| Formula | Symmetry | Method | Bulk modulus [GPa] |
|---|---|---|---|
| BaSr2(PO4)2 | R3m | r²SCAN | 86 |
| Cu4TiTe4 | P-43m | r²SCAN | 61 |
| ordered Mg0.8Cd0.2Se | P3m1 | r2SCAN+rVV10 | 51 |
| Si2Se3 | Pnma | r2SCAN+rVV10 | 27 |
| MgSc4S7 | Cm | r2SCAN+rVV10 | 89 |
| NbBO4 | I4_1/amd | r2SCAN+rVV10 | 286 |
| Na2DyCl5 | Pnma | r2SCAN+rVV10 | 31 |
| ordered BeGe0.5Si0.5N2 | I-4 | r2SCAN+rVV10 | 226 |
| Ag4Zn3Al2 | P-1 | r²SCAN | 105 |
| NaNdBr4 | P2/c | r2SCAN+rVV10 | 20 |
| Cs2V5O13 | I4mm | r²SCAN | 19 |
| Zn2SiSe4 | I-42m | r2SCAN+rVV10 | 46 |
| AgTa2Te4 | Pm | r²SCAN | 54 |
| CuAl5Te8 | P-42m | r2SCAN+rVV10 | 39 |
| Cd2ZnTe3 | Cc | r2SCAN+rVV10 | 46 |
| BaGdFe4O7 | P2_1 | r2SCAN+U | 113 |